Calculated properties

Compound & Method & Remark & Shortest Ni–Ni interatomic distance [angstrom] & Nearest-neighbor Ni-Si distance (shortest) [angstrom] & Shortest Si–Si interatomic distance [angstrom] \\
\hline
Σ75 (7-51)[11-2] symmetric tilt grain boundary in fluorite NiSi2 & r2SCAN & a lower structure may exist; may depend on the cell's size & 2.53 & 2.19 & 2.29 \\
the (212) twin boundary in MnP-type NiSi & r2SCAN & - & 2.32 & 2.17 & 2.44 \\